DFT results

According to LDA, an isolated sheet of ferrous iodide has a density of states within about 0.2 eV of the Fermi energy of 1.260 states/eV per atom, a near-E<sub>F</sub> spin polarization of -97.88 % and a highest spin moment of any atom of 3.246 μ_B. At the PET-MAD-S 1.6 (machine-learned potential) level, hexagonal HfZrCN (space group P-6m2) (2 + 2 superlattice) shows a C<sub>44</sub> of 108.0 GPa, a ν<sub>H</sub> of 0.228, an isotropic aggregate V<sub>P</sub> of 6.356 km s⁻¹, a polycrystalline transverse sound velocity of 3.775 km s⁻¹ and a Debye temperature Θ<sub>D</sub> from the average sound velocity of 538.7 K. According to LDA, an isolated sheet of InGaSSe (two layers, turned 180°, S over Ga) (remark: doubtful) has an IP of 5.52 eV. At the HSE06 level, orthorhombic TiWO<sub>4</sub> (space group Cmmm) (1 + 1 superlattice) shows a calculated band-gap energy of 0.00 eV. According to rev-vdW-DF2, an isolated sheet of molybdenum(IV) telluride (two layers, turned 180°, Te over Te) has an IP of 5.13 eV. At the TPSS level, orthorhombic HfZrTi<sub>2</sub>Ge<sub>4</sub> (space group Pmm2) (1 + 1 superlattice) shows a density of states within about 0.4 eV of the Fermi energy of 0.521 states/eV per atom. At the r2SCAN+D3(BJ) level, an isolated sheet of AsSbSe<sub>2</sub>Te (remark: doubtful) shows an IP of 5.64 eV. According to LDA, a sheet of MoS2 (two layers, parallel, S over S) has an IP of 5.91 eV. According to r2SCANh, tetragonal Cd<sub>2</sub>MgZnO<sub>4</sub> (space group P-4m2) (1 + 1 superlattice) has a calculated band-gap energy of 1.64 eV. At the PBEsol+D3 level, an isolated sheet of tin(IV) sulfide (two layers, turned 180°, S over Sn) shows an electron affinity χ of 5.42 eV. According to PET-MAD-S 1.6 (machine-learned potential), LuSbPNF2 (space group Pmm2) (1 + 1 superlattice) has an ω<sub>max</sub>(Γ) of the simulation cell of 556.3 cm⁻¹. At the r²SCAN level, monoclinic Pd<sub>4</sub>SnPbGe<sub>2</sub> (space group P2<sub>1</sub>) (2 + 2 superlattice) shows a ρ<sub>calc</sub> of 10.19 g/cm^3, an average distance from each atom to its closest neighbor of 2.580 Å, a lattice parameter along the a axis of 6.363 Å, a unit-cell parameter b of 6.364 Å, a c-axis length of 7.221 Å and a cell angle beta (conventional cell) of 90.04 °. At the MACE-MPA-0 (machine-learned potential) level, TaNbCN (space group Pmm2) (3 + 3 superlattice) shows a ΔE<sub>f</sub> of -0.64 eV per atom. At the vdW-DF level, trigonal NbWTa<sub>2</sub>S<sub>3</sub>Te<sub>3</sub>Se<sub>2</sub> (space group P3m1) (2 + 2 superlattice) shows a density of states within about 0.4 eV of the Fermi energy of 0.615 states/eV per atom. At the revPBE level, hexagonal MoRu<sub>2</sub>Co (space group P-6m2) shows a ΔE<sub>f</sub> of 0.13 eV per atom. According to PBE, Li4Cu2GeSb (space group P-4m2) (2 + 2 superlattice) has a ΔE<sub>f</sub> of -0.38 eV per atom. According to LDA, orthorhombic Hf<sub>4</sub>Pt<sub>2</sub>AlGa (space group Pmmm) (1 + 1 superlattice) has a density of states within about 0.4 eV of the Fermi energy of 0.840 states/eV per atom. According to r2SCAN+D3(BJ), an isolated sheet of ScSbTe<sub>3</sub> (two layers, turned 180°, Te over Te) (remark: doubtful) has an IP of 3.55 eV. At the RPBE level, trigonal MoWSSe<sub>3</sub> (space group P3m1) (2 + 2 superlattice) (remark: doubtful) shows an electron band mass of 0.57 m₀. At the r²SCAN level, cubic perovskite lanthanum titanium trioxide shows a density of states within about 0.4 eV of the Fermi energy of 0.399 states/eV per atom. At the PBEsol level, tetragonal Cd<sub>4</sub>S<sub>2</sub>TeSe (space group P-4m2) (3 + 3 superlattice) shows a ρ<sub>calc</sub> of 5.361 g/cm^3, an average distance from each atom to its closest neighbor of 2.592 Å, a lattice parameter along the a axis of 4.305 Å, a c-axis length of 36.12 Å, an average distance from Te to its 4 nearest neighbors of 2.776 Å and an average distance from Se to its 4 nearest neighbors of 2.633 Å. According to PBEsol, triclinic ZrSnS<sub>3</sub>Te (space group P1) (1 + 1 superlattice) has a directionally averaged hole effective mass (harmonic mean) of 1.169 m₀. At the AM05 level, trigonal Rb<sub>2</sub>Au<sub>6</sub>P<sub>2</sub>IBr (space group P3m1) (1 + 1 superlattice) shows a C<sub>12</sub> of 16.20 GPa, a C<sub>13</sub> of 8.36 GPa and a C<sub>33</sub> of 7.13 GPa. According to PBE0@PBE, an isolated sheet of hafnium(IV) selenide (two layers, parallel, Se over Hf) has a calculated minimum direct band gap of 3.065 eV.